With r²SCAN, we obtain for SbSc2Te in P63/mmc, No. 194 a resistivity ρ at 300 K of 34.0 micro-ohm cm.

Calculations on RuTm3 in Pnma, No. 62 with r²SCAN yield a resistivity ρ at 300 K of 110.4 micro-ohm cm.

Calculations on Ge4La3Ni4 in Immm, No. 71 with GGA-PBEsol yield a resistivity ρ at 300 K of 84.3 micro-ohm cm.

With r²SCAN, we obtain for B4Mo2Ti3W in Amm2, No. 38 a resistivity ρ at 300 K of 12.0 micro-ohm cm.

With r²SCAN, we obtain for C2Hf3N2Nb in R-3m, No. 166 a resistivity ρ at 300 K of 22.6 micro-ohm cm.

With r²SCAN, we obtain for BaCu3As2 in C2/m a resistivity ρ at 300 K of 48.1 micro-ohm cm.

Calculations on S2Sc3Se2 in C2/m, No. 12 with GGA-PBEsol yield a resistivity ρ at 300 K of 28.7 micro-ohm cm.

With r²SCAN, we obtain for La4SnTe3 in P2/c, No. 13 a resistivity ρ at 300 K of 31.3 micro-ohm cm.